DFT results

[r2SCAN+rVV10] non-polar orthorhombic (Pbcn) HfO2 with Ce on 6.25% of the cation sites, clamped to the polar phase's (111) plane at +1% biaxial strain, in its own lowest orientation, one quasi-random Hf30Ce2O64 cell: effective coordination number around Ce = 6.3, average bond length lav of Ce = 2.265 angstrom, effective coordination number around Hf = 5.9, average bond length lav of Hf = 2.094 angstrom, effective coordination number around O = 3.0, average bond length lav of O = 2.102 angstrom